Task: estimate the PBEsol result for Cu2HgSnS2Se2 (space group P1) (at 4 GPa).
Answer: reflectivity at 589 nm 33.02 %, 589 nm refractive index 3.272, extinction coefficient k at 589 nm 1.136, 193 nm refractive index 1.956 and extinction coefficient k at 193 nm 1.924

Q: What does r2SCAN give for SrMgSn2Se4 (space group Cmmm) (+3% biaxial strain in the (100) plane, other dimensions held)?
A: The reflectivity at 589 nm is 47.30 %, the 589 nm refractive index is 4.012, the extinction coefficient k at 589 nm is 2.310, the 193 nm refractive index is 1.473 and the extinction coefficient k at 193 nm is 1.703.

Q: What does HSE06+BSE give for rhombohedral CdO6Sc2Sn (space group R3, No. 146) ([0001] axis strained uniaxially by +1%)?
A: The reflectivity at 589 nm is 14.22 % and the 589 nm refractive index is 2.211.

Q: What does rev-vdW-DF2 give for rhombohedral S2Ta (space group R-3m, No. 166) (under 6 GPa pressure)?
A: The reflectivity at 589 nm is 36.23 %, the 589 nm refractive index is 1.573, the extinction coefficient k at 589 nm is 1.802, the 193 nm refractive index is 2.703 and the extinction coefficient k at 193 nm is 2.267.

Task: estimate the PBEsol result for hexagonal C3In5P (space group P63mc, No. 186).
Answer: reflectivity at 589 nm 40.31 %, 589 nm refractive index 4.013, extinction coefficient k at 589 nm 1.328, 193 nm refractive index 1.460 and extinction coefficient k at 193 nm 2.349

Task: estimate the PBEsol result for orthorhombic C2Si5Sn (space group Pmm2, No. 25) (applied [010]–[100] shear of +3.6%).
Answer: reflectivity at 589 nm 65.01 %, 589 nm refractive index 3.392, extinction coefficient k at 589 nm 4.414, 193 nm refractive index 0.798 and extinction coefficient k at 193 nm 2.615

Task: estimate the r2SCAN result for hexagonal TeZn (space group P63/mmc, No. 194) (under 4 GPa pressure).
Answer: reflectivity at 589 nm 30.01 %, 589 nm refractive index 3.398, extinction coefficient k at 589 nm 0.277, 193 nm refractive index 1.280 and extinction coefficient k at 193 nm 2.196
As measured, TeZn (cubic, F-43m) at ambient pressure has a refractive index of 2.99 (at 633 nm).

Q: What does PBEsol give for orthorhombic Cr2Nb6Sn (space group Imm2, No. 44) ((001) in-plane biaxial strain of -1.5%)?
A: The reflectivity at 589 nm is 61.94 %, the 589 nm refractive index is 3.398, the extinction coefficient k at 589 nm is 4.046, the 193 nm refractive index is 1.091 and the extinction coefficient k at 193 nm is 2.719.

Q: What does PBEsol give for stannite Cu2HgSnSe4 (space group I-42m) (-2% biaxial strain in the (001) plane)?
A: The reflectivity at 589 nm is 32.38 %, the 589 nm refractive index is 3.061, the extinction coefficient k at 589 nm is 1.272, the 193 nm refractive index is 1.812 and the extinction coefficient k at 193 nm is 1.966.

Task: estimate the PBEsol result for monoclinic C3NbTa2V (space group Cm, No. 8) (lattice fixed to that of Ta2HfVC3).
Answer: reflectivity at 589 nm 54.41 %, 589 nm refractive index 3.754, extinction coefficient k at 589 nm 3.215, 193 nm refractive index 2.011 and extinction coefficient k at 193 nm 2.340

Task: estimate the r2SCAN result for GeSnTe2 (space group P4/mmm) (+1.5% shear strain between [001] and [110]).
Answer: reflectivity at 589 nm 70.98 %, 589 nm refractive index 3.472, extinction coefficient k at 589 nm 5.278, 193 nm refractive index 1.581 and extinction coefficient k at 193 nm 1.397

Task: estimate the r2SCAN result for tetragonal CuOSbTh (space group P4/nmm, No. 129).
Answer: reflectivity at 589 nm 45.36 %, 589 nm refractive index 4.259, extinction coefficient k at 589 nm 1.877, 193 nm refractive index 1.780 and extinction coefficient k at 193 nm 1.756

Task: estimate the r2SCAN result for tetragonal GeNiZr4 (space group P4/mcc, No. 124) (under 6 GPa pressure).
Answer: reflectivity at 589 nm 57.91 %, 589 nm refractive index 2.977, extinction coefficient k at 589 nm 3.532, 193 nm refractive index 1.658 and extinction coefficient k at 193 nm 2.443

Task: estimate the WC result for tetragonal AgPt3Zn2 (space group P4/mmm, No. 123).
Answer: reflectivity at 589 nm 57.41 %, 589 nm refractive index 2.666, extinction coefficient k at 589 nm 3.406, 193 nm refractive index 1.686 and extinction coefficient k at 193 nm 1.655

Task: estimate the r²SCAN+rVV10 result for hexagonal BiC2Hf4In (space group P-6m2, No. 187).
Answer: reflectivity at 589 nm 48.53 %, 589 nm refractive index 2.740, extinction coefficient k at 589 nm 2.703, 193 nm refractive index 1.702 and extinction coefficient k at 193 nm 2.216

Task: estimate the TASK result for orthorhombic As2GaIn (space group Cmmm, No. 65).
Answer: reflectivity at 589 nm 66.92 %, 589 nm refractive index 2.810, extinction coefficient k at 589 nm 4.411, 193 nm refractive index 0.626 and extinction coefficient k at 193 nm 2.378